Within LDA, HgAg$_2$GeSe$_2$Te$_2$ [#42] (uniaxial [100] strain of +1.5%) is found to have a volume per atom of 28 Å3/atom.
Within r2SCAN, AgK$_2$I$_2$Br [#71] (cell parameters taken from K$_2$NaI$_2$Br) is found to have a mean nearest-neighbor separation of 3.172 Å and an average distance from the Ag site to its 6 nearest neighbors of 3.218 Å.